Computed values

crystal & space group & system & method & remark & result \\
\hline
ZB AsGa & - & Ru$_{Ga}$ defect, μ$_{tot}$(q = +1) = 0 μB, μ$_{tot}$(q = 0) = 1 μB & HSE06 + one-dimensional multiphonon theory & other routes probably dominate; such values missed their lab check badly, and real capture can be far faster & direct NMP hole capture cross section, 300 K, charge state 0 6e-19 cm²; direct NMP hole capture cross section, 150 K, charge state 0 5e-21 cm²; direct NMP hole capture cross section, 450 K, charge state 0 9.1e-18 cm²; C$_p$ (300 K, direct multiphonon capture, defect charge q = 0 before capture) 9.2e-12 cm³/s; local Arrhenius activation energy of the cross-section for capturing a hole at charge 0, near 300 K 0.18 eV \\
monoclinic HfO$_2$ & - & Rh$_{Hf}$ defect, μ$_{tot}$(q = +2) = 3 μB, μ$_{tot}$(q = +1) = 2 μB & HSE06 + one-dimensional multiphonon theory & the same atoms are lower as another defect; the spin is unsure; the host also self-traps holes; such values missed their lab check badly, and real capture can be far faster & direct NMP hole capture cross section, 300 K, charge state +1 1.3e-20 cm²; direct NMP hole capture cross section, 150 K, charge state +1 3e-22 cm²; direct NMP hole capture cross section, 450 K, charge state +1 8e-20 cm²; C$_p$ (300 K, direct multiphonon capture, defect charge q = +1 before capture) 8.7e-14 cm³/s; local Arrhenius activation energy of the cross-section for capturing a hole at charge +1, near 300 K 0.13 eV \\
HfO$_4$Zr & Pc & Mn$_{Hf}$ defect, μ$_{tot}$(q = -1) = 4 μB, μ$_{tot}$(q = -2) = 5 μB & HISS + one-dimensional multiphonon theory with HSE06 coupling & such values missed their lab check badly, and real capture can be far faster & electron-capture cross section of the -1 charge state at 300 K, direct multiphonon process 5.9e-22 cm² \\
Si2N2O & Cmc21 & interstitial H, net spin 1 μB at charge 0 and 0 μB at charge -1 & r2SCAN + one-dimensional multiphonon theory with HSE06 coupling & one charge is never the lowest (negative U); one vibration describes it poorly; depends on where the coupling is taken; such values missed their lab check badly, and real capture can be far faster & electron-capture cross section of the 0 charge state at 300 K, direct multiphonon process 1.4e-14 cm² \\
InGaZnO4 & P2/m & vacancy of In next to a vacancy of O, with its cations ordered, on the In site with 6 O neighbours at a mean 2.19 Å and the O site with 3 In + 1 Zn neighbours at a mean 2.12 Å, net spin 1 μB at charge 0 and 0 μB at charge -1 & HSE06 + one-dimensional multiphonon theory & from an extrapolated curve; near or past the s-wave limit, so it only shows fast capture; such values missed their lab check badly, and real capture can be far faster & direct NMP hole capture cross section, 300 K, charge state -1 1.4e-13 cm²; direct NMP hole capture cross section, 150 K, charge state -1 3.1e-13 cm²; direct NMP hole capture cross section, 450 K, charge state -1 8.1e-14 cm²; C$_p$ (300 K, direct multiphonon capture, defect charge q = -1 before capture) 1.1e-06 cm³/s; local Arrhenius activation energy of the cross-section for capturing a hole at charge -1, near 300 K -0.03 eV \\
wurtzite GaN & P63mc & P on N's site, net spin 1 μB at charge +1 and 0 μB at charge 0 & HISS + one-dimensional multiphonon theory with HSE06 coupling & near or past the s-wave limit, so it only shows fast capture; such values missed their lab check badly, and real capture can be far faster & direct NMP hole capture cross section, 300 K, charge state 0 1e-13 cm² \\
4H-CSi & P6$_3$mc & C$_{Si}$-H$_{i}$, quasi-cubic Si site, spin moment 1 μB in charge state 0 and 0 μB in charge state -1 & HISS + one-dimensional multiphonon theory with HSE06 coupling & such values missed their lab check badly, and real capture can be far faster & electron-capture cross section of the 0 charge state at 300 K, direct multiphonon process 2.5e-14 cm² \\
wurtzite AlN & P63mc & vacancy of N, net spin 0 μB at charge +3 and 1 μB at charge +2 & HISS + one-dimensional multiphonon theory with HSE06 coupling & the repulsion is overstated; such values missed their lab check badly, and real capture can be far faster & direct NMP hole capture cross section, 300 K, charge state +2 1.4e-22 cm² \\